ScTaFe2 in P4/mmm
functional: DFT-r2SCAN
CIE L*: 78
CIE 1976 a* coordinate: 0.00
CIE 1976 b* coordinate: -2
C* (CIELAB color): 2

BaIrSn in C2/m, monoclinic
functional: DFT-r2SCAN
formation energy per atom: -0.6 eV per atom

Tl₂BaTe₂ in R3̄m, rhombohedral
functional: r²SCAN+rVV10
effective mass of electrons in the (001) plane: 0.32 m₀
effective electron mass in the c direction: 0.95 m₀

CsNpCl6 in R-3m
functional: r²SCAN+rVV10 shifted to the HSE06 gap
refractive index perpendicular to the c axis at 589 nm: 1.89
RI at 589 nm (along c): 1.92